Computed values

a-Si3N4 with NH2 and NH surface densities of 4.3 and 4.3 nm⁻², band of the antisymmetric N-H stretch of NH2 bonded to Si (the lower in wavenumber of 2 such; one mode per cell) at the reacting site before the step N-H* + Hf(NMe2)4 → N-Hf(NMe2)3* + HNMe2, 1.2 nm² supercell; r2SCAN+rVV10 (remark: such values missed their lab check in r2SCAN+rVV10; one small patch, and a learned potential made the glass); harmonic vibrational frequency 3566 cm-1; anharmonic frequency (Morse estimate) 3409 cm-1; harmonic vibrational frequency upon H-to-D isotopic substitution 2626 cm-1
amorphous InGaZnO4 surface carrying 6.9 × 10¹⁴ OH/cm², band of the In-O stretch of OH bonded to Ga and In (mixed with the Ga-O stretch of OH bonded to Ga and In; one mode per cell) at the reacting site after the step O-H* + AlMe3 → O-AlMe2* + CH4, 1.2 nm² supercell; DFT-PBEsol (remark: such values missed their lab check in r2SCAN+rVV10; one small patch, and a learned potential made the glass; the product may have lower forms; less sure, as it couples to atoms that were held); harmonic vibrational frequency 447 cm-1
clean Ru(0001), band of the skeletal bend at CH bonded to two C and Ru (the lower in wavenumber of 2 such; one mode per cell) at the reacting site before the step C5H5* → C5H4* + H* (earlier: Cp is adsorbed alone), 1.0 nm² supercell; DFT-PBEsol (remark: such values missed their lab check in r2SCAN+rVV10); harmonic vibrational frequency 586 cm-1
clean Mo(110), band of the antisymmetric N-C stretch of CH3 bonded to N (mixed with the rock of CH3 bonded to N; one mode per cell) at the reacting site before the step NMe2* → MeN=CH2* + H* (earlier: NMe2 is adsorbed alone), 1.1 nm² supercell; DFT-PBEsol (remark: such values missed their lab check in r2SCAN+rVV10); harmonic vibrational frequency 1100 cm-1
H/Si(100)-(2×1) at 1 ML coverage (one H on each dimerized Si), gain peak (mostly the antisymmetric C-H stretch of CH3 bonded to O; the higher in wavenumber of 2 such) in the infrared difference spectrum (after less before, reacting groups only, field normal to the surface, 20 cm-1 line width) of the step Si-H* + SiPh(OMe)3 → Si-SiPh(OMe)2* + MeOH, 1.2 nm² supercell; r2SCAN+rVV10 (remark: the product may have lower forms); harmonic vibrational frequency 3088 cm-1
4H-SiC [P63mc], Cl on C's site next to P on Si's site, 4H polytype, charge +2, Cs symmetry, local vibrational mode: the 3rd highest of 3, mostly of atoms other than the defect's P, in a phonon gap; PBEsol at r2SCAN's lattice (remark: its lab check passed, but had no case like this); harmonic frequency 661 cm-1
wurtzite GaN [P63mc], Ge on Ga's site next to Mg on Ga's site, charge 0, C1 symmetry, local vibrational mode: the 3rd highest of 4, in a phonon gap; RPBE at r2SCAN's lattice (remark: its lab check passed, but had no case like this); harmonic frequency 362 cm-1
hexagonal lanthanum(III) oxide, Y–H complex (Y(La)–H(i)), charge -1, Cs symmetry, local vibrational mode: the 3rd highest of 4; PBEsol at r2SCAN's lattice; harmonic wavenumber for a supercell of 70 lattice sites with single-k-point sampling 734 cm-1
α-cristobalite SiO2(101) surface with 4.9 single silanol groups per nm², band of the Hf-O stretch of O bonded to Hf and In (mixed with the motion of the slab's own bonds; one mode per cell) at the reacting site after the step Hf-O-H* + InMe3 → Hf-O-InMe2* + CH4 (earlier: HfCl4 binds at O-H and loses Cl as HCl, then H2O replaces the grafted group's Cl with OH, releasing HCl (three times)), 1.6 nm² supercell; r2SCAN+rVV10 (remark: such values missed their lab check in r2SCAN+rVV10; the product may have lower forms; less sure, as it couples to atoms that were held); harmonic vibrational frequency 679 cm-1
molybdenite (molybdenum(IV) sulfide) [P63/mmc, no. 194], P–vacancy complex (P(S)–Va(Mo)), 2H polytype, at the measured lattice, charge -3, C1 but nearly Cs symmetry, local vibrational mode: the highest of 2, mainly a stretch of S-P; DFT-r2SCAN (remark: the structure may be metastable in r2SCAN); harmonic frequency 522 cm-1; vibrational frequency in the harmonic approximation with one sulfur-32 atom 2.08 Å from the defect's phosphorus replaced by sulfur-34 515 cm-1
clean Al(111), band of the Al-N stretch of N bonded to Al and two C (mixed with the symmetric N-C stretch of CH3 bonded to N; one mode per cell) at the reacting site after the step Hf(NMe2)4 → Hf(NMe2)3* + NMe2*, 1.1 nm² supercell; r2SCAN+rVV10 (remark: such values missed their lab check in r2SCAN+rVV10; the product may have lower forms); harmonic vibrational frequency 579 cm-1; harmonic vibrational frequency upon H-to-D isotopic substitution 532 cm-1
o-hafnium dioxide [Pca21, no. 29], C–Mg complex (C(O)–Mg(Hf)), charge +4, at a 4-fold site of O, C1 symmetry, local vibrational mode: the 3rd highest of 4, mostly of atoms other than the defect's C and Mg; DFT-r2SCAN (remark: its lab check passed, but had no case like this); harmonic frequency 1077 cm-1
zincblende gallium(III) phosphide, Te–H complex (Te(P)–H(i)), charge 0, C3v symmetry, local vibrational mode: the highest of 2, mainly a stretch of Ga-H; HSE06 at r2SCAN's lattice (remark: the cell may be too small); harmonic wavenumber for a supercell of 64 lattice sites with single-k-point sampling 1637 cm-1
hydroxylated α-Al2O3(0001), with 15.3 bridging OH per nm², band of the bend of OH bonded to two Al and Ru (the 2nd highest in wavenumber of 3 such; one mode per cell) at the reacting site after the step O-H* + RuCp2 → O-Ru(C5H5)* + CpH, 1.4 nm² cell; r2SCAN+rVV10 (remark: such values missed their lab check in r2SCAN+rVV10; the product may have lower forms); harmonic vibrational frequency 1036 cm-1; harmonic vibrational frequency upon H-to-D isotopic substitution 770 cm-1
wurtzite zinc(II) oxide, Ag–N complex (Ag(Zn)–N(O)), charge -1, C3v symmetry, local vibrational mode: the only one, 2-fold degenerate; HSE06 at r2SCAN's lattice (remark: its lab check passed, but had no case like this); harmonic frequency 633 cm-1
diamond-cubic germanium [Fd-3m, no. 227], C–O complex (C(Ge)–O(i)), at the measured lattice, charge 0, Cs symmetry, local vibrational mode: the highest of 5, an asymmetric Ge-O-Ge stretch; DFT-PBEsol; harmonic wavenumber for a supercell of 64 lattice sites with single-k-point sampling 828 cm-1